Calculated properties

## chlorine at the coincidence-lattice interface of iridium (111) with the (0001) face of β-phase Si₃N₄, 1 solute per 1.60 nm², 25:3 surface unit cell match, twist angle 30°, Si₃N₄ strain 3.2% and 3.2%
RPBE results
remark: the same calculation in r2SCAN missed its lab check; an idealized interface, with no sites tried inside the Si3N4; includes a transfer of charge that parted faces wouldn't have
Rice-Wang change in cleavage work per impurity atom (negative when embrittling), impurity left on the Si₃N₄ side of the cleaved interface: -2.61 eV

## zirconium at the commensurate interface between Cu(111) and the Ta-terminated (0001) surface of trigonal Ta₂N, 1 solute per 0.72 nm², 13:9 surface unit cell match, twist angle 13.9°, Ta₂N strain -1.2% and -1.2%
RPBE results
remark: the same calculation in r2SCAN missed its lab check; an idealized interface, with no sites tried inside the Ta2N; the conductor would break within itself first
Rice-Wang change in cleavage work per impurity atom (negative when embrittling), impurity left on the Ta₂N side of the cleaved interface: 0.38 eV